DFT results

| Crystal | Symmetry | Functional | Remark | Result |
|---|---|---|---|---|
| rhombohedral NaBiSe₂ | R3m, rhombohedral | r²SCAN-L | - | hole mass (harmonic mean over directions) 0.819 m_e |
| Ca2PtH4 | I4/mmm | LAK | - | hole mass (harmonic mean over directions) 0.390 m_e |
| orthorhombic Ba₃CdO₄ | Cmmm, orthorhombic | PBEsol+D3 | doubtful | hole mass (harmonic mean over directions) 0.884 m_e |
| trigonal NaLiTa₂S₄ | P3̄m1, trigonal | LDA+SOC | - | hole mass (harmonic mean over directions) 0.585 m_e; shear modulus (Hill average) 63.97 GPa; Young's modulus (Hill average) 156.8 GPa; elastic constant C11 211.3 GPa; elastic constant C12 55.43 GPa |
| rhombohedral FrKF₂ | R3̄m, rhombohedral | TASK | doubtful | hole mass (harmonic mean over directions) 4.106 m_e |
| orthorhombic Al₃TaO₇ | C222₁, orthorhombic | HSEsol | doubtful | hole mass (harmonic mean over directions) 2.673 m_e |
| monoclinic Bi₈Te₉S₃ | Pm, monoclinic | vdW-DF2 | - | hole mass (harmonic mean over directions) 0.393 m_e; energy of mixing from Bi2S3 and Bi2Te3 in the Pnma structure 19.70 meV/atom |
| orthorhombic Mg₃HgO₄ | Imm2, orthorhombic | rMS-RPBEl | - | hole mass (harmonic mean over directions) 2.072 m_e |